Computed values

r²SCAN run on hexagonal ZnO (P63mc), Ag_Zn at the (11-20) prismatic stacking fault, fault vector 1/2[1-101], defect charge q = -1 finished: Q_Bader(Ag), site nearest the fault plane = 0.55 e, shortest interatomic distance from Ag at the site adjacent to the fault plane (closest site) = 2.156 Å, Bader charge on Ag in the bulk-like region far from the fault = 0.55 e, dNN(Ag) far from the fault = 2.287 Å
HSE06 + Boltzmann transport with a constant mean free path run on orthorhombic Mg2Cu (Fddd), r²SCAN geometry, a < b < c setting (remark: the same calculation in r2SCAN missed its lab check) finished: ordinary RH (B ∥ a, B → 0, 295 K) = 1.36 ×10⁻¹⁰ m³/C, ordinary RH at 295 K (H ∥ b, low-field limit, negative if electron-like) = 1.05 ×10⁻¹⁰ m³/C, low-field ordinary Hall coefficient RH at 295 K for B ∥ c = -3.46 ×10⁻¹⁰ m³/C, ordinary ⟨RH⟩ (295 K, B → 0, orientation average) = -0.351 ×10⁻¹⁰ m³/C
r²SCAN run on β-Si3N4, silicon-site rhenium (ReSi), N↑ − N↓ equivalent to 2 μB at q = +1 and 1 μB at q = 0 (remark: such barriers missed their lab check, and real ones can be far lower) finished: classical barrier to hole trapping by the defect in charge state 0, from configuration-coordinate curves = 0.53 eV, Marcus barrier for valence-band hole capture by the 0 charge state = 0.51 eV
r2SCAN+rVV10 run on wurtzite GaN with Be on 2.08% of the cation sites and O on 2.08% of the anion sites, stress-free, one quasi-random Ga47BeN47O cell, single domain (remark: this method missed its lab check) finished: d33 = 2.7 pm/V, d31 = -1.3 pm/V, d15 = -2.8 pm/V, piezoelectric strain coefficient d33,f of a laterally clamped film, along c = 2.04 pm/V